Calculated properties

gaseous Mg(NHMe)(NEtMe)⁻ (doublet, anion of: (ethylmethylamido)(methylamido)magnesium) was studied in ωB97X-D3(BJ), where its minimum Mg–N distance between central atom and ligand equals 1.967 Å, its max. central atom-ligand distance d(Mg-N) equals 1.987 Å and its ∠N–Mg–N equals 125 deg.